Calculated properties

| Compound | Space group | Case | Functional | Remark | Result |
|---|---|---|---|---|---|
| GaBP2 | P3m1 | +1.5% biaxial strain in the (0001) plane | HSE06 | without LO-TO splitting | highest zone-center phonon 755 cm-1 |
| SnCd4Se5 | I-4 | +2% biaxial strain in the (001) plane | r2SCAN | - | static dielectric constant 12 |
| Ba2RuRhSn2 | P-4m2 | cell parameters taken from Ba2RuRhGe2 | PET-MAD-S 1.6 (machine-learned potential) | - | lowest optical phonon at the zone centre (negative if imaginary) 61.84 cm⁻¹ |
| CsInW2O8 | P-3m1 | - | HSE06 | - | volume 21 Å³/atom |
| InGaAl2Sb4 | P-4m2 | - | r2SCAN | - | volume 31 Å³/atom |
| K2MgPbTe4 | I-42m | - | r2SCAN | - | hole mass (harmonic mean over directions) 0.648 m_e |
| Be4SO3 | Amm2 | +2% biaxial strain in the (001) plane | r2SCAN+D3(BJ) | - | energy relative to the unstrained cell 7.323 meV/atom; mean in-plane stress, positive in tension 6.513 GPa |
| W5Ru3 | Cmmm | - | SCAN+rVV10 | - | formation energy 0.1 eV/atom |
| Cu2CdSiS2TeSe | P1 | - | HSE06 | - | highest zone-centre vibration of the computed cell 491.6 cm⁻¹; energy of mixing from Cu2CdSiS2Se2 and Cu2CdSiS2Te2 in the C2 structure 6.186 meV/atom |
| Mg4TaNbN6 | Cm | at 5 GPa | LDA | - | calculated smallest direct gap 1.826 eV |
| Ga4SiO8 | C2/m | - | PBEsol | - | static dielectric constant 11 |
| Au2CrO2 | P-3m1 | -0.5% biaxial strain in the (0001) plane | HISS | - | spin polarisation near the Fermi level 60.95 %; largest spin moment on one atom 2.605 μB; energy relative to the unstrained cell 0.625 meV/atom; mean in-plane stress, positive in tension -1.540 GPa |